First-principles data

amorphous InGaZnO4 with a low mass density of 4.75 g cm⁻³, O atom (neighbours Zn at 1.90 Å (which has 4 O), Zn at 1.95 Å (4 O), In at 2.08 Å (5 O), Zn at 2.15 Å (3 O); 3.63 Å from the defect) at an O vacancy holding one H (charge +1; as H on metal; the missing O was bonded to 2 In and 1 Ga; nearest metals Ga at 1.9 Å, In at 2.4 Å, In at 2.9 Å, Zn at 3.3 Å and Zn at 4.0 Å) / r2SCAN ΔSCF (remark: not checked against measurements; a learned potential made the glass; without the cell's charged background, about 0.2 eV higher per unit of positive charge) / O 1s chemical shift in binding energy, referenced to the average of all O sites in the defect-free film -0.20 eV